First-principles data

Pt5Au3 (space group I4/mmm), Ag substituting for Au (next to 4 Au and 8 Pt), 1 in 12 by DFT (PBE) → lattice constant a 5.663 Å, lattice constant c 8.184 Å, mean distance from the doped site to its 12 nearest neighbours 2.847 Å, change in volume per atom -0.110 %
zinc-blende CuCl (space group F-43m), (110) surface, 5.6 Å film by r2SCAN+D3(BJ) → ionization energy 5.5 eV
rocksalt BaO (space group #225) by DFT (PBE) → volume 22 Å³ per atom
AlIn3N4 (space group P-43m) by DFT-LDA → calculated band gap 0.4 eV